Computed values

BEEF-vdW gives an Au atom occupying a Pt lattice site in cubic Nb₆PtAg [Pm-3] (substituted fraction x = 1/4) a DOS near EF (about ±0.4 eV) of 1.125 states/eV per atom.

DFT-PBEsol gives a neutral S-on-As antisite (site 1 of 2) in Y8SiAs4S3 [R-3m] (32-atom cell) a DOS near EF (about ±0.4 eV) of 0.264 states/eV per atom.

DFT-r2SCAN gives Mn substituting for Ti in MgTiFe4 [F-43m] (1 in 4) (remark: doubtful) a DOS near EF (about ±0.4 eV) of 0.793 states/eV per atom, a spin polarization ratio near the Fermi energy of -48.30 %, a net μ_spin per cell of 36.8 Bohr magnetons and a maximum atom-resolved spin moment of 3.845 Bohr magnetons.

r²SCAN+D3(BJ) predicts that ZnVO3 [Pnma] has a DOS near EF (about ±0.4 eV) of 0.218 states/eV per atom, a spin polarization ratio near the Fermi energy of 99.80 % and a maximum atom-resolved spin moment of 0.895 Bohr magnetons.

r²SCAN+rVV10 predicts that a neutral Al vacancy (9-fold site) in tetragonal FeAl₃Si₂ [I4cm] (24-atom host supercell) has a DOS near EF (about ±0.4 eV) of 0.305 states/eV per atom.

rev-vdW-DF2 predicts that a Ta atom occupying a Ti lattice site in cubic Ti₄Co₇Ge₆ [Im-3m] (substituted fraction x = 1/8) has a DOS near EF (about ±0.4 eV) of 0.816 states/eV per atom.

DFT-PBEsol gives rhombohedral LiFeSnPbO₆ [R3] a DOS near EF (about ±0.4 eV) of 0.394 states/eV per atom, a spin polarization ratio near the Fermi energy of -51.10 % and a maximum atom-resolved spin moment of 1.450 Bohr magnetons.

DFT-PBEsol predicts that monoclinic Ru₃Co₄Cu [Cm] has a DOS near EF (about ±0.4 eV) of 1.149 states/eV per atom, a spin polarization ratio near the Fermi energy of -14.96 % and a maximum atom-resolved spin moment of 1.556 Bohr magnetons.

DFT-r2SCAN predicts that a neutral Ca vacancy in CaCu2In [Pmma] (32-atom cell) has a DOS near EF (about ±0.4 eV) of 0.391 states/eV per atom.

MS1 predicts that trigonal HfTiGaC [P-3m1] has a DOS near EF (about ±0.4 eV) of 0.345 states/eV per atom.

r²SCAN+SOC predicts that LaZnGa3 [I4mm] has a DOS near EF (about ±0.4 eV) of 0.243 states/eV per atom.

DFT-r2SCAN gives monoclinic MnRh₂TeO₈ [P2/m] a DOS near EF (about ±0.4 eV) of 0.307 states/eV per atom, a spin polarization ratio near the Fermi energy of 29.86 % and a maximum atom-resolved spin moment of 2.844 Bohr magnetons.

LDA (VWN) gives cubic Ca₃YAu₄ [Im-3m] a DOS near EF (about ±0.4 eV) of 0.644 states/eV per atom.

DFT-PBEsol predicts that P substituting for N (next to 3 Nb and 3 Ti) in ZrTiNb2N4 [P3m1] (1 in 16) has a DOS near EF (about ±0.4 eV) of 0.346 states/eV per atom.

DFT-HSE06 gives Hf substituting for Sc (site 1 of 3) in Sc3ZrGe2C2 [P3m1] (1 in 12) a DOS near EF (about ±0.4 eV) of 0.204 states/eV per atom.

DFT-PBEsol predicts that a neutral Ag-on-Ga antisite (5-fold site) in tetragonal Sr₂AgZn₄Ga₃ [P-4m2] (30-atom host supercell) has a DOS near EF (about ±0.4 eV) of 0.421 states/eV per atom.

GAM gives a neutral Ca vacancy in Ca2MgZn4Ge3 [P-4m2] (30-atom cell) a DOS near EF (about ±0.4 eV) of 0.274 states/eV per atom.

DFT-r2SCAN gives a Te atom occupying an I lattice site (5-fold site) in monoclinic Ba₄PoI₄ [C2/m] (substituted fraction x = 1/12) a DOS near EF (about ±0.4 eV) of 0.444 states/eV per atom.

DFT-PBEsol predicts that hexagonal Sr₂Lu₂CP₂ [P-6m2] (at a (0001) biaxial strain of -0.75%, indices referred to the ordered structure's axes) has a DOS near EF (about ±0.4 eV) of 0.316 states/eV per atom.

HISS gives an Au atom occupying a Sc lattice site (8-fold site) in hexagonal Sc₅Ge₃ [P6₃/mcm] (substituted fraction x = 1/20) a DOS near EF (about ±0.4 eV) of 0.357 states/eV per atom.

DFT-r2SCAN predicts that tetragonal SrAg₂GaSn [I4mm] has a DOS near EF (about ±0.4 eV) of 0.407 states/eV per atom.

DFT-r2SCAN gives monoclinic Sc₅GeSe₂S₃ [C2/m] a DOS near EF (about ±0.4 eV) of 0.230 states/eV per atom, a G_Hill of 55.11 GPa, an aggregate Young's modulus Y (VRH) of 134.0 GPa, an excess enthalpy over a mechanical mixture of C2/m Sc₅GeSe₅ and C2/m Sc₅GeS₅ of 12.58 meV per atom, a Poisson's ratio from the Hill-averaged bulk and shear moduli of 0.216 and a longitudinal sound speed in the polycrystalline material of 6.151 km s⁻¹.

r²SCAN+SOC gives a Zn atom occupying an Al lattice site (next to 6 Al and 6 Ga) in rhombohedral Ga₂Al₃ [R-3m] (substituted fraction x = 1/21) (remark: doubtful) a DOS near EF (about ±0.4 eV) of 0.330 states/eV per atom.

DFT (LDA) gives neutral interstitial N in orthorhombic CaCr₂B₆ [Immm] (27-atom host supercell) a DOS near EF (about ±0.4 eV) of 0.432 states/eV per atom.

r²SCAN-L predicts that Sb substituting for As (next to 6 Ti) in TiNbCAs [P-6m2] (1 in 8) has a DOS near EF (about ±0.4 eV) of 0.371 states/eV per atom.

N12 gives orthorhombic Co₄NiAg₃ [Cmmm] a DOS near EF (about ±0.4 eV) of 1.302 states/eV per atom, a spin polarization ratio near the Fermi energy of -76.22 % and a maximum atom-resolved spin moment of 1.653 Bohr magnetons.

BEEF-vdW gives tetragonal Ti₅Mn₄Ru [P4/mmm] a DOS near EF (about ±0.4 eV) of 1.171 states/eV per atom, a spin polarization ratio near the Fermi energy of -16.53 % and a maximum atom-resolved spin moment of 0.744 Bohr magnetons.

r²SCAN+rVV10+SOC gives Ta substituting for Ti (next to 4 Al and 8 Co) in Ti2NbCo6Al3 [Pmm2] (1 in 8) a DOS near EF (about ±0.4 eV) of 0.712 states/eV per atom.

DFT-HSE06 predicts that monoclinic Sc₂Zr₂Fe₂SiGe₃ [Cm] has a DOS near EF (about ±0.4 eV) of 0.438 states/eV per atom and an excess enthalpy over a mechanical mixture of C2/m ScZrFeGe₂ and C2/m ScZrFeSi₂ of -20.03 meV per atom.

r²SCAN+rVV10 predicts that tetragonal Zn₃GaO₄ [I-42m] has a DOS near EF (about ±0.4 eV) of 0.100 states/eV per atom.

DFT-PBEsol predicts that a neutral Pd vacancy (site 5 of 5) in tetragonal MgVPd₁₄ [P4/mmm] (32-atom host supercell) has a DOS near EF (about ±0.4 eV) of 1.155 states/eV per atom, a spin polarization ratio near the Fermi energy of 4.51 %, a net μ_spin per cell of 0.653 Bohr magnetons and a maximum atom-resolved spin moment of 0.406 Bohr magnetons.

DFT (LDA) predicts that cubic TiCo₄Pt [F-43m] has a DOS near EF (about ±0.4 eV) of 1.428 states/eV per atom, a spin polarization ratio near the Fermi energy of -56.88 % and a maximum atom-resolved spin moment of 1.367 Bohr magnetons.